Computed values

When YB (space group P21/m, no. 11) is calculated with HSE, the density of states within about 0.4 eV of the Fermi energy is 0.505 states/eV per atom. When VWN2 (space group P-6, no. 174) is calculated with HSE, the density of states within about 0.4 eV of the Fermi energy is 0.398 states/eV per atom. When Zr2Zn (space group C2/m) (on the lattice of Zr2Au) is calculated with HSE (remark: doubtful), the density of states within about 0.4 eV of the Fermi energy is 0.674 states/eV per atom. When Al3Ga2Ta (space group P-4m2, no. 115) is calculated with rSCAN, the density of states within about 0.4 eV of the Fermi energy is 0.397 states/eV per atom. We ran GGA-PBEsol on Bi2In3ScO4 (space group Amm2, no. 38) and found that its density of states within about 0.4 eV of the Fermi energy is 0.252 states/eV per atom and its largest normal-mode wavenumber at the simulation cell's Brillouin-zone center is 635.7 cm-1. When CdNS3 (space group R-3) is calculated with HSE06+D3(BJ), the density of states within about 0.4 eV of the Fermi energy is 0.123 states/eV per atom. We ran BEEF-vdW on Ni5CuAl6 (space group Immm, no. 71) and found that its density of states within about 0.4 eV of the Fermi energy is 0.435 states/eV per atom and its excess enthalpy over a mechanical mixture of P6/mmm AlCu and P6/mmm AlNi is -3.778 meV atom⁻¹. When Ni2RhTi (space group P4/mmm, no. 123) is calculated with r2SCAN+rVV10, the density of states within about 0.4 eV of the Fermi energy is 0.513 states/eV per atom, the spin polarization near the Fermi level is -46.63 % and the maximum site-projected spin moment is 0.400 μB.